Calculated properties

[PBE+U] V₇MgO₁₂ (P1): formation enthalpy = -2.5 eV/atom
[r2SCAN+rVV10] Pb₃SSeTe (P3m1): formation enthalpy = -0.6 eV/atom
[DFT-PBE] VNb₂TaO₁₀ (Pm) (remark: doubtful: it includes the strain energy of another functional's geometry): formation enthalpy = -2.5 eV/atom
[DFT-PBE] PbSnBa₂O₆ (P4/mmm): formation enthalpy = -1.9 eV/atom
[rev-vdW-DF2] Ge₂Sc₂Te₅ (P3̄m1): formation enthalpy = -0.8 eV/atom
[WC] AlIn₂PAs₂ (P3m1) (remark: doubtful: it includes the strain energy of another functional's geometry): formation enthalpy = -0.3 eV/atom
[DFT-PBE] In₄P₂NSb (Pmm2): formation enthalpy = 0.0 eV/atom
[DFT-PBE] BaSrPb2O6 (P4/mmm): formation enthalpy = -1.6 eV/atom
[DFT-PBEsol] Pd₂SrGe₂ (I4/mmm): formation enthalpy = -0.7 eV/atom
[PET-MAD-S 1.6 (machine-learned potential)] MoSiC2 (R3m): formation enthalpy = 0.2 eV/atom
[PBE+U] FeCrMnO₄ (Imma): formation enthalpy = -2.1 eV/atom
[DFT-PBE] tulameenite (CuPt₂Fe) (remark: not the ground state; doubtful: it includes the strain energy of another functional's geometry): formation enthalpy = -0.2 eV/atom
[revTPSS] TiSnSr₂O₆ (P4/mmm) (remark: doubtful: it includes the strain energy of another functional's geometry): formation enthalpy = -2.7 eV/atom
[DFT-r2SCAN] Nb₂Pd₃S₈ (Pbam): formation enthalpy = -0.9 eV/atom
[DFT-PBE] RuO2 (I41/amd) (remark: doubtful: it includes the strain energy of another functional's geometry): formation enthalpy = -0.8 eV/atom; vs expt.: RuO2 (P42/mnm): formation enthalpy -1.05 eV/atom (298 K)
[PET-OMAD-S (machine-learned potential)] AlB₅P₆ (Amm2) (remark: doubtful: it includes the strain energy of another functional's geometry): formation enthalpy = 0.2 eV/atom
[PET-OMat-S (machine-learned potential)] Hg₃PbSe₂Te₂ (R3m): formation enthalpy = -0.1 eV/atom
[DFT-PBEsol] Cu₃Co₃OsNb (P4̄m2): formation enthalpy = 0.2 eV/atom
[DFT-PBEsol] thallium lead iodide (Cmcm): formation enthalpy = -0.8 eV/atom
[vdW-DF] NiCoOsSi₆ (P3m1) (remark: doubtful: it includes the strain energy of another functional's geometry): formation enthalpy = -0.1 eV/atom
[revTPSS] ordered In₀.₂₅Ga₀.₂₅Al₀.₅Sb (P1), P1-ordered, unlike-pair fraction 58% (remark: doubtful: it includes the strain energy of another functional's geometry): formation enthalpy = -0.1 eV/atom
[rev-vdW-DF2] GeSc₂Te₄ (R3m): formation enthalpy = -0.9 eV/atom
[DFT-PBE] Sn₃STe₂ (P3̄m1): formation enthalpy = -0.3 eV/atom
[PET-MAD-S 1.6 (machine-learned potential)] Mo₃VSeTe₇, nanosheet (remark: doubtful: it includes the strain energy of another functional's geometry): formation enthalpy = -0.3 eV/atom